Simulation summary

NpBr3(0001) surface (P6_3/m, no. 176), 8.7 Å film | PBEsol+SOC | ionization energy 4.56 eV
Pb8S3Se3Te2 (Pm), Al substituting for Pb (site 1 of 8), 1 in 16 | DFT (r2SCAN) | substitutional energy 0.48 eV
MgPt2In (P4/mmm) | WC | average DOS within approximately ±0.4 eV of the Fermi level 0.303 states/eV per atom
Ba2Sn3O8 (C2/m), (110) surface, 5.7 Å film | HSE12 | ionization energy 6.13 eV
SrAg5Se4(100) surface (Immm, no. 71), 8.4 Å film | hybrid DFT (HSE06) | ionization energy 4.88 eV
Sn5Se5S (C2/m), (100) surface, 12.2 Å film | DFT (r2SCAN) | vacuum work function 5.27 eV
Pb4Sn2Se5Te (P3m1, no. 156), In at the Pb position (In_Pb) (site 1 of 4), 1 in 12 | DFT (r2SCAN) | substitutional energy 0.54 eV
Cs2ScInO4 (P2/m, no. 10) | SevenNet-l3i5 (machine-learned potential) | volume per atom 17.0 A^3/atom
LaScO3(11-20) surface (P-6m2, no. 187), 8.9 Å film | DFT-PBEsol | E_vac − E_CBM 4.16 eV
PtCu2(11-20) surface (P-3m1, no. 164), 5.3 Å film | hybrid DFT (HSE06) | average DOS within approximately ±0.2 eV of the Fermi level 0.206 states/eV per atom
NaSnF2Br (P21/m) | TASK (remark: doubtful) | average electron effective mass 0.88 m_e
Zr4NiS8 (C2/m, no. 12), neutral C in an interstitial position (C_i), 26-atom cell | DFT (r2SCAN) | average DOS within approximately ±0.4 eV of the Fermi level 0.367 states/eV per atom
Ra2PbTeO6 (Fm-3m, no. 225) | PET-MAD-S 1.6 (machine-learned potential) | K0 107 GPa
Mg3La2Zn3 (R3m) | TM | average DOS within approximately ±0.4 eV of the Fermi level 0.436 states/eV per atom
Co2Cu2Al(10-11) surface (R-3m, no. 166), 8.8 Å film | HSEsol (remark: doubtful) | vacuum work function 4.18 eV
BaCaCdSb2 (Cmc2_1, no. 36) | DFT-PBEsol (remark: doubtful: the gap is so narrow that the bands may be inverted) | average electron effective mass 0.27 m_e
Ti5Nb5Mo2 (C2/m, no. 12), vanadium at the Nb position (next to 2 Mo, 4 Nb and 8 Ti), 20% V | DFT (r2SCAN) | average DOS within approximately ±0.4 eV of the Fermi level 1.343 states/eV per atom
LaAgCu, thin (110)-oriented layer, about 8 Å thick (on the ordered crystal's own axes), with Lu for the outermost La | BEEF-vdW | calculated bandgap energy 0.00 eV
A15 V3Pd, Ru at the Pd position (Ru_Pd), 1 in 8 | SevenNet-0 (machine-learned potential) | substitutional energy -0.63 eV
Pd2Sn2Te7Se (P1) | hybrid DFT (HSE06) | calculated bandgap energy 0.00 eV
Y6AuAg5 (P2/m, no. 10), La at the Y position (La_Y) (14-fold site), 1 in 12 | r2SCAN-L | average DOS within approximately ±0.4 eV of the Fermi level 0.791 states/eV per atom
skutterudite RhP3, neutral P vacancy defect (v_P), 32-atom cell, Rh-rich | r2SCAN+SOC (remark: doubtful: it includes the strain energy of another functional's geometry) | formation energy E_f 2.62 eV
InSiTe3 (P-31m, no. 162), Cu at the In position (Cu_In), 1 in 6 | r2SCAN+rVV10 | unit-cell parameter a 7.015 Å | lattice constant c 7.200 Å | mean dopant–neighbour distance over the 6 closest atoms 2.840 Å | volumetric strain based on volume per atom -2.192 %
Al2NP(010) surface (Cm, no. 8), 3.5 Å film | hybrid DFT (HSE06) | calculated lowest direct bandgap 3.796 eV
BaCuSF(100) surface (P4/nmm, no. 129), 16.1 Å film | N12-SX | calculated lowest direct bandgap 2.438 eV; vs measured: BaCuSF (P4/nmm): band gap 3.2 eV (298 K, bulk, undoped)
Cd5S4Te (I-4m2), (100) surface, 4.2 Å film | DFT (r2SCAN) | specific surface energy 0.34 J/m^2
NbSeTe (R3m, no. 160), isolated sheet, 1 layer | rVV10 | E_form -0.46 eV per atom
Sc5ZrSb6 (C2/m, no. 12) | hybrid DFT (HSE06) | average DOS within approximately ±0.4 eV of the Fermi level 0.229 states/eV per atom
B2 ScZn (Pm-3m), (110) surface, 7.0 Å film | hybrid DFT (HSE06) | calculated bandgap energy 0.00 eV
WTiO4 (Pmc21), (110) surface, 7.2 Å film | hybrid DFT (HSE06) (remark: doubtful: this k-mesh is coarse for a metal) | E_vac − E_CBM 3.97 eV
Ge2SnClF7 (Cm, no. 8) | rev-vdW-DF2 | ΔH_mix relative to Ge2SnF8 (C2/m) and Ge2SnCl8 (C2/m) 20.08 meV/atom
TiMo2Si6 (C222, no. 21) | DFT (r2SCAN) | E_form -0.47 eV per atom